| Formula | Symmetry | System | experiment | Theory | Result |
|---|---|---|---|---|---|
| ScAlO$_3$ (scandium aluminate) | R3c | (11$\bar{2}$0)-oriented surface, film thickness 5.1 Å | - | DFT (PBE) | calculated energy gap 3.60 eV |
| SnTiS$_3$Se | Ima2 | - | - | DFT (PBEsol) | density of states N(E) averaged over approximately E$_F$ ± 0.4 eV 0.236 states/eV per atom |
| Si$_7$C | P$\bar{4}$3m | P atom occupying a C lattice site, 1 out of 4 | - | PET-MAD-S 1.6 (machine-learned potential) | energy of substitution -1.55 eV |
| α-SnO | P4/nmm | sheet, 1 layer | SnO (P4/nmm): ionisation energy = 4.65 eV (film, p-type, measured in air, photoelectron spectroscopy in air) | vdW-DF-cx | valence band maximum below the vacuum level 5.50 eV |